Simulation summary

| formula | symmetry | case | functional | remark | result |
|---|---|---|---|---|---|
| TaRu3Al2 | P4/mmm | (110) slab, slab thickness = 4.3 Å | HISS+SOC | doubtful: it includes the strain energy of another functional's geometry | E_surf 3.04 J/m² |
| HfNi4Al3 | P4/mmm | neutral Al(Hf) center, vs. pure elements, 32 atoms/cell | AM05 | doubtful: it includes the strain energy of another functional's geometry | formation energy E_f -0.04 eV |
| HfZr2TiS2O6 | C2 | - | SCAN | doubtful: it includes the strain energy of another functional's geometry | formation energy referenced to the C222 phases of HfZr2TiO8 and HfZr2TiS8 232.3 meV per atom |
| Hf2AsP | R-3m | (10-10) slab, slab thickness = 6.4 Å | PBEsol | - | density of states N(E) averaged over approximately E_F ± 0.2 eV 0.516 states/eV per atom |
| CaZn2GaSi | - | (100) film, about 8 Å thick (on the ordered crystal's own axes), with Sr for the outermost Ca | PBEsol | doubtful | density of states N(E) averaged over approximately E_F ± 0.2 eV 0.301 states/eV per atom |
| Nb2WSi6 | C222 | neutral v(W) center, vs. pure elements, 36 atoms/cell | r2SCAN+SOC | doubtful: it includes the strain energy of another functional's geometry | formation energy E_f 3.07 eV |
| SiGe | Pnnm | Sb(Ge) center, substituted fraction x = 1/16 | optPBE-vdW | doubtful: it includes the strain energy of another functional's geometry | substitution energy 1.18 eV |
| Ba2Cu2HfS5 | C2/m | (010) surface, 7.8 Å film | PET-MAD-S 1.6 (machine-learned potential) | - | E_surf 0.56 J/m² |
| Sc3Ti5N8 | R-3m | - | PBEsol | - | volume 9.9 Å^3/atom |
| ZrSe2Br2 | C2/m | Te substituting for Br, 1 in 12 | optB86b-vdW | doubtful | computed widest band gap in the vicinity of the Fermi level 0.631 eV |
| In2Ga2PAs3 | Pm | neutral In vacancy (next to 3 As and 1 P), 32-atom cell | HSE06 | - | computed widest band gap in the vicinity of the Fermi level 0.468 eV; computed energy separation between the highest filled and lowest empty states 0.000 eV |
| Ca2Cu3Ge | P6_3/mmc | Si(Ge) center, substituted fraction x = 1/6 | HSE06 | - | density of states N(E) averaged over approximately E_F ± 0.4 eV 0.336 states/eV per atom |
| HfSe5 | Cmcm | - | r2SCAN+D3(BJ) | - | volume 26.0 Å^3/atom |
| AgIn2Ga9 | P4/mmm | - | HISS | - | density of states N(E) averaged over approximately E_F ± 0.4 eV 0.320 states/eV per atom |
| Ca2PdCuAl4 | Amm2 | - | MACE-MPA-0 (machine-learned potential) | - | enthalpy of formation -0.51 eV atom⁻¹ |
| CaHgBr2 | R-3m | - | HSE12s+SOC | - | computed minimum direct band gap 3.748 eV; hole effective mass (harmonic mean over directions) 1.379 m_e |